compound, space group, theory, absorption of a small sphere in water (400 to 700 nm) [μm²/μm³], absorption of a small sphere in water (700 to 1350 nm) [μm²/μm³]
hexagonal V2Co3Si, P63/mmc, r2SCAN, 9.2, 4.1
Sm3GaC, Pm-3m, r2SCAN, 14, 4.8
orthorhombic MoRh2Ir, Ama2, r2SCAN, 5.4, 2.6
NbPd6Cu, P4/mmm, r2SCAN, 9.0, 2.9
CaLaSb4, Cmmm, r²SCAN+rVV10, 21, 2.3
rhombohedral Pt3AlO8, R-3m, r²SCAN+rVV10, 2.4, 3.8
orthorhombic CaLa4As5, Immm, r²SCAN+rVV10, 12, 8.8
trigonal IST, P-3m1, r²SCAN+rVV10, 12, 8.9